the aqueous equilibrium [Pt(H2O)4]²⁺ + C3H4N2 ⇌ [Pt(C3H4N2)(H2O)3]²⁺ + H2O, ligand, in any protonation state: pyrazole; ωB97M-V/SMD//B3LYP-D4 with no outer waters (remark: this method missed its lab check; the method's mean absolute error on like measurements is 8.1 log units); common logarithm of the equilibrium binding constant at 25 °C 12.4; standard reaction Gibbs energy at 25 °C -71.1 kJ mol⁻¹
[Ru(NH$_2$OH)$_2$(H$_2$O)$_4$]^3+ + NH$_2$OH <=> [Ru(NH$_2$OH)$_3$(H$_2$O)$_3$]^3+ + H$_2$O (aqueous), ligand, in any protonation state: hydroxylamine; PBE0-D3(BJ)/SMD//B3LYP-D4 with 12 explicit outer waters (remark: the same calculation in ωB97M-V/SMD missed its lab check; the method's mean absolute error on like measurements is 2.2 log units); common logarithm of the equilibrium binding constant at 25 °C 6.8
binding of Cl⁻ to [PtCl4(H2O)2] in water to give [PtCl5(H2O)]⁻ and H2O; PBE0-D3(BJ)/SMD//B3LYP-D4 with 12 explicit outer waters (remark: the same calculation in ωB97M-V/SMD missed its lab check; the method's mean absolute error on like measurements is 2.2 log units); common logarithm of the equilibrium binding constant at 25 °C 1.9
the aqueous equilibrium [Co(H2O)6]²⁺ + C2H4NO2⁻ ⇌ [Co(C2H4NO2)(H2O)4]⁺ + 2 H2O, ligand, in any protonation state: glycinate; ωB97M-V/SMD//B3LYP-D4 with no outer waters (remark: this method missed its lab check; the method's mean absolute error on like measurements is 8.1 log units); common logarithm of the equilibrium binding constant at 25 °C 13.1; standard reaction Gibbs energy at 25 °C -75.0 kJ mol⁻¹
the aqueous equilibrium [In(NO3)(H2O)5]²⁺ + NO3⁻ ⇌ [In(NO3)2(H2O)4]⁺ + H2O, ligand, in any protonation state: nitrate; LC-ωPBE-D3(BJ)/SMD//B3LYP-D4 with no outer waters (remark: the same calculation in ωB97M-V/SMD missed its lab check; the method's mean absolute error on like measurements is 8.8 log units); common logarithm of the equilibrium binding constant at 25 °C 0.8
displacement of 3 H$_2$O from [Mn(H$_2$O)$_6$]²⁺(aq) by C$_4$H$_4$O$_6$²⁻(aq) to form [Mn(C$_4$H$_4$O$_6$)(H$_2$O)$_3$](aq), ligand, in any protonation state: L-tartrate; LC-ωPBE-D3(BJ)/SMD//B3LYP-D4 with no outer waters (remark: the same calculation in ωB97M-V/SMD missed its lab check; the method's mean absolute error on like measurements is 8.8 log units); common logarithm of the equilibrium binding constant at 25 °C 10.7
reaction [Zn(H$_2$O)$_6$]²⁺ + C$_5$H$_8$NO$_2$⁻ ⇌ [Zn(C$_5$H$_8$NO$_2$)(H$_2$O)$_4$]⁺ + 2 H$_2$O in aqueous solution, ligand, in any protonation state: L-prolinate; r2SCAN-D4/SMD//B3LYP-D4 with no outer waters (remark: the same calculation in ωB97M-V/SMD missed its lab check; the method's mean absolute error on like measurements is 8.8 log units); common logarithm of the equilibrium binding constant at 25 °C 12.4
[In(H$_2$O)$_6$]^3+ + NH$_3$ <=> [In(NH$_3$)(H$_2$O)$_5$]^3+ + H$_2$O (aqueous); PBE0-D3(BJ)/SMD//B3LYP-D4 with 12 explicit outer waters (remark: the same calculation in ωB97M-V/SMD missed its lab check; the method's mean absolute error on like measurements is 2.2 log units); common logarithm of the equilibrium binding constant at 25 °C 7.1
substitution of C$_2$H$_4$N$_4$ for H$_2$O in aqueous [Cu(H$_2$O)$_6$]²⁺ to form [Cu(C$_2$H$_4$N$_4$)(H$_2$O)$_5$]²⁺, ligand, in any protonation state: 3-amino-1,2,4-triazole; ωB97M-V/SMD//B3LYP-D4 with 12 explicit outer waters (remark: this method missed its lab check; the method's mean absolute error on like measurements is 1.8 log units); common logarithm of the equilibrium binding constant at 25 °C 5.6; standard reaction Gibbs energy at 25 °C -31.8 kJ mol⁻¹
aqueous equilibrium [Ga(H2O)6]³⁺ + P2O7⁴⁻ ⇌ [Ga(HP2O7)(OH)(H2O)3]⁻ + 2 H2O, ligand, in any protonation state: pyrophosphate; PBE0-D3(BJ)/SMD//B3LYP-D4 with no outer waters (remark: the same calculation in ωB97M-V/SMD missed its lab check; the method's mean absolute error on like measurements is 8.8 log units); common logarithm of the equilibrium binding constant at 25 °C 49.1
aqueous equilibrium [TeF4(H2O)] + F⁻ ⇌ [TeF5(H2O)]⁻; ωB97M-V/SMD//B3LYP-D4 with 12 explicit outer waters (remark: this method missed its lab check; the method's mean absolute error on like measurements is 1.8 log units); common logarithm of the equilibrium binding constant at 25 °C 1.9; standard reaction Gibbs energy at 25 °C -10.7 kJ mol⁻¹
[CdCl(H$_2$O)$_5$]⁺ + Cl⁻ ⇌ [CdCl$_2$(H$_2$O)$_4$] + H$_2$O in water; ωB97M-V/C-PCM//B3LYP-D4 with no outer waters (remark: the same calculation in ωB97M-V/SMD missed its lab check); common logarithm of the equilibrium binding constant at 25 °C 7.5